DFT results

formula, symmetry, system, method, axial stress under uniaxial loading (tensile positive) [GPa]
Ti3AlN, "Pm-3m, cubic", +1.2% uniaxial deformation along [001], r2SCAN-L, -0.466